* LiReO$_4$ (lithium perrhenate) [P$\bar{1}$]: r2SCAN meta-GGA dE_g/dP -11.4 meV/GPa, calculated dE_g/d ln V 0.32 eV, calculated derivative of the smallest direct gap with respect to ln V 0.30 eV, bulk modulus −V(∂P/∂V) 28.0 GPa
* Ag$_6$Au$_5$Zn [C2/m]: r2SCAN meta-GGA shortest Au–Au distance 2.79 Å, Au–Zn nearest-neighbor distance 2.81 Å, shortest Ag–Ag distance 2.84 Å, Ag–Au nearest-neighbor distance 2.87 Å